At the r²SCAN level, CaNi2Zn2 (I4/mmm) shows a ΔEf of -0.2 eV/atom.
According to LDA+SOC, TaFeNiAl (F-43m) (on the lattice of TaFeIrAl) has a density of states within about 0.2 eV of the Fermi energy of 1.047 states/eV per atom and a maximum local spin moment of 0.016 Bohr magnetons.
According to SevenNet-0 (machine-learned potential), Ca2ThTe4 (Cmmm) has a ΔEf of -1.5 eV/atom.
According to GGA-PBEsol, In4PAsN2 (P-42m) has a bulk elastic modulus of 87 GPa.
According to GGA-PBEsol, ZnCoHf (Cmcm, orthorhombic) has a bulk elastic modulus of 164 GPa.
According to GFN1-xTB (tight binding), ordered GaP0.8Sb0.2 (Imm2, orthorhombic) (+1% biaxial strain in (100), no Poisson relaxation) has an elastic strain energy of 2.328 meV/atom and an average of the two in-plane principal stresses (tension taken as positive) of 1.531 GPa.
According to GGA-PBEsol, Bi2O3 (bismuth sesquioxide) (Fdd2, orthorhombic) has a calculated bandgap of 1.6 eV. Experiment gives Bi2O3 (P21/c) a band gap of 2.8 eV (approximate).
At the r²SCAN level, ordered BaSe0.25Te0.75 (Pmmm, orthorhombic) (pressurized to 1.5 GPa) shows a V/N of 40 A^3/atom.
At the r²SCAN level, Tl2Ga2In3P7 (R3m, rhombohedral) shows a CBM effective mass of 0.04 mₑ.
At the SevenNet-0 (machine-learned potential) level, ZnPt2Ba2 (R-3m, rhombohedral) shows a lowest zone-center optical phonon frequency (negative if imaginary) of 43.09 cm⁻¹.
At the HSE level, MnW3Ta2 (R-3m, rhombohedral) shows a density of states within about 0.2 eV of the Fermi energy of 0.587 states/eV per atom, a spin polarization around the Fermi energy of 55.24 % and a maximum local spin moment of 3.691 Bohr magnetons.
According to r²SCAN+D3(BJ), AgCuSe4O10 (P-1, triclinic) has a density of 4.621 g/cm3, an average distance from each atom to its closest neighbor of 1.737 Å, an a-axis lattice constant of 5.288 Å, a b-axis lattice constant of 6.671 Å, a lattice parameter c of 7.606 Å and a mean separation ⟨d⟩ between silver and its 4 closest neighbors of 2.131 Å.
At the GGA-PBEsol level, Ca3MgCu2 (P4/mmm) (-1% biaxial strain in the (100) plane) shows a lowest zone-center optical phonon frequency (negative if imaginary) of 72.46 cm⁻¹.
According to HSE, TaSb2 (tantalum diantimonide) (P4/nmm, tetragonal) (same cell size and shape as HfSb2) has a density of states within about 0.2 eV of the Fermi energy of 0.489 states/eV per atom.
According to HSE, ordered Ta0.5Nb1.5Mn (Fmm2, orthorhombic) has a density of states within about 0.4 eV of the Fermi energy of 0.734 states/eV per atom, a spin polarization around the Fermi energy of -3.58 %, a Hill shear modulus of 50.65 GPa, an aggregate Young's modulus Y (VRH) of 135.2 GPa, a highest Γ-point phonon frequency of the simulation cell of 321.6 cm⁻¹ and a maximum local spin moment of 3.273 Bohr magnetons.
According to HSE, Cu3Mo (Fm-3m, cubic) (remark: without LO-TO splitting) has a maximum zone-center phonon frequency (no LO-TO splitting) of 230 cm⁻¹.